DFT results

Y4RuIr in C2/c, neutral Y vacancy (12-fold site), 24-atom cell, from the pure elements by GGA-PBEsol → formation energy 2.4 eV
Bi4Y3InO12 in P1 by GGA-PBEsol → formation energy -2.2 eV per atom
MgIrP in P-62m, No. 189, As$_\text{P}$ (next to 3 Ir and 6 Mg), As doping level: 5.56% by r2SCAN meta-GGA → density of states within about 0.4 eV of the Fermi level 0.215 states/eV per atom
delta′-Ti$_{2}$N, Rh$_\text{Ti}$, 1 in every 20 substituted by optB88-vdW (remark: doubtful: it includes the strain energy of another functional's geometry) → substitution energy 2.1 eV
Ba$_{2}$Pd$_{6}$GaAl in R-3, No. 148 by GGA-PBEsol → lowest optical phonon at the zone centre (negative if imaginary) 50.24 cm⁻¹
YScPt in P-62m, (10-10) surface, 6.1 Å film by r2SCAN meta-GGA → calculated band gap 0.0 eV
InCoSb in F-43m, No. 216 by GGA-PBEsol → density of states within about 0.4 eV of the Fermi level 0.712 states/eV per atom
Li$_{2}$VGeO$_{5}$ in P4/nmm, No. 129 by HSEsol → calculated gap between filled and empty levels 3.337 eV, largest spin moment on one atom 0.768 μB
LaCu$_{2}$ in I4$_{1}$/amd, No. 141, (110)-oriented surface, thickness t = 12.7 Å by HSE06 hybrid DFT → calculated band gap 0.0 eV
Rh3Sn4 in C2/m, (100) surface, 18.8 Å film by SCAN+rVV10 → density of states within about 0.2 eV of the Fermi level 0.446 states/eV per atom
Ca2Pt3PdAl4 in P-4m2, Au substituting for Pt (4-fold site), 1 in 12 by HSE06 hybrid DFT (remark: doubtful: it includes the strain energy of another functional's geometry) → substitution energy 1.3 eV
NbAl$_{2}$Co in Fmmm, No. 69 by PBEsol+DMFT → largest lasting moment of a d shell in the paramagnet 0.571 μB, largest instantaneous moment of a d shell 1.767 μB, mass enhancement of the quasiparticles 1.533
TaNb$_{5}$Ir$_{2}$ in P-4m2, No. 115, Ir$_\text{Ta}$[0], supercell size: 32 atoms by r2SCAN meta-GGA → density of states within about 0.4 eV of the Fermi level 0.713 states/eV per atom
Cu2CdSiS2Te2 in Fmm2, Bi substituting for Te, 1 in 8 by PET-OMat-S (machine-learned potential) → substitution energy 1.3 eV
Ti$_{4}$Nb$_{3}$Pd in Pmmm, No. 47, V$_\text{Nb}$[0] (8-fold site), 32-atom cell, μ$_{i}$ = μ$_{i}$(pure element) by PET-MAD-S 1.6 (machine-learned potential) → formation energy 1.5 eV
Cu$_{2}$NiAsS$_{4}$ in I-42m, No. 121, (100)-oriented surface, thickness t = 13.0 Å by r2SCAN meta-GGA → surface energy 0.6 J/m²
W3SeS5 in Cm by rev-vdW-DF2 → shear modulus (Hill average) 40.12 GPa, Young's modulus (Hill average) 97.50 GPa, energy of mixing from WS2 and WSe2 in the R3m structure 0.869 meV/atom, Poisson's ratio (Hill average) 0.215
GaBPAs in R3m, No. 160, Zn$_\text{Ga}$, at a (0001) biaxial strain of -1.2% (ordered structure's axes), site fraction 1/7 by DFT-LDA → calculated widest gap near the Fermi level 0.403 eV, calculated gap between filled and empty levels 0.000 eV
CuClI in P-1, (100) surface, 8.1 Å film by r2SCAN meta-GGA → density of states within about 0.2 eV of the Fermi level 1.071 states/eV per atom
Y2ZnAl in Fm-3m, neutral Al vacancy, 32-atom cell, from the pure elements by r2SCAN meta-GGA → formation energy 1.9 eV
Rb$_{2}$TiF$_{5}$ in Immm, No. 71, (010)-oriented surface, thickness t = 12.6 Å by r2SCAN meta-GGA → density of states within about 0.2 eV of the Fermi level 0.145 states/eV per atom, spin polarisation near the Fermi level 100 %, largest spin moment on one atom 0.857 μB
SrMg$_{2}$I$_{6}$, Br$_\text{I}$ (next to 2 Mg and 1 Sr) in a sheet, 1 in every 18 substituted by HSE06 hybrid DFT → substitution energy -0.5 eV
TiRu$_{4}$Ge$_{3}$ in I4/mmm, No. 139, (100)-oriented surface, thickness t = 8.5 Å by r2SCAN+SOC → work function 4.7 eV
RbKCdSi in Amm2 by r2SCAN meta-GGA → volume 35 Å³ per atom